We ran r2SCAN+rVV10 on Mg6BiSb3 (magnesium bismuth antimonide) [P3m1] and found that its crystal density is 4.54 g/cm^3, its energy relative to the most stable decomposition products is 7 meV per atom and its cohesive energy is 2.62 eV atom⁻¹.
We ran r2SCAN+rVV10 on Zn2BeMoN4 [Pc] and found that its volume is 10.8 Å^3/atom.
As measured, ZrMo2 (Fd-3m) has a density of 8605 kg/m³ (C15 Laves, polycrystal, theoretical density from lattice constant, XRD). We ran DFT (PBE) on C15 ZrMo2 [Fd-3m] and found that its crystal density is 8.52 g/cm^3, its energy relative to the most stable decomposition products is -124 meV per atom, its cohesive energy is 6.41 eV atom⁻¹ and its density of states at the Fermi energy is 0.54 per eV per atom.
We ran r2SCAN+rVV10 on K2AgAsSe4 [I-42m] and found that its volume is 26.9 Å^3/atom.
We ran r2SCAN+rVV10 on Ir2Se2BrCl [Pmm2] and found that its volume is 22.1 Å^3/atom.
When ScCuC [Pnma] is calculated with r2SCAN meta-GGA, the net magnetization is 0.00 μ_B/atom.
When intermetallic KCu6Sn2 [P4/mmm] is calculated with r2SCAN meta-GGA, the crystal density is 6.67 g/cm^3, the energy relative to the most stable decomposition products is 93 meV per atom, the cohesive energy is 3.41 eV atom⁻¹ and the density of states at the Fermi energy is 0.49 per eV per atom.
We ran DFT (PBE) on Fe5Co2Ge (iron cobalt germanide) [Fmmm] and found that its net magnetization is 1.84 μ_B/atom.
When Cs2AgScF6 [Fm-3m] is calculated with r2SCAN meta-GGA, the ε_∞ (r2SCAN) is 2.51.
When NaAgS [P4222] is calculated with HSE06 hybrid DFT, the computed band gap E_g is 2.83 eV.
When calcite-type gallium borate is calculated with PBEsol, Reuss's bound at 300 K, the Reuss-averaged bulk modulus at 300 K (PBEsol) is 187 GPa.
We ran r2SCAN meta-GGA on the (112) surface of D022 vanadium trialuminide and found that its work function Φ is 4.35 eV.